Simulation summary

Ga4TeSeS2, atomically thin sheet by GGA-PBEsol (remark: doubtful) => electron affinity 4.04 eV
BaFe2S4 [P6322] by GGA-PBEsol => mean atomic volume 24.6 Å3/atom
CaMn2SbBi [P3m1], under uniaxial strain of +1.6% in the [11-20] direction, other dimensions fixed by GGA-PBEsol (remark: doubtful) => near-Fermi-level density of states (DOS, window half-width ≈ 0.2 eV) 0.300 states/eV per atom
WRu2Co [P4/mmm] by rSCAN => near-Fermi-level density of states (DOS, window half-width ≈ 0.2 eV) 0.792 states/eV per atom, average Fermi velocity 4.209 10⁵ m/s
TiV2NbO8 [Immm] by CHGNet 0.3.0 (machine-learned potential) => mean atomic volume 11.0 Å3/atom
GeSi4C5 [R3m] by WC (remark: doubtful: it includes the strain energy of another functional's geometry) => ΔHf -0.12 eV atom⁻¹
CrMo3O12 [Pm] by rVV10 => effective mass of electrons 1.61 m₀
MnCoSe [F-43m], on the lattice of MnCoTe by DFT-LDA => net spin moment 1.33 μB/atom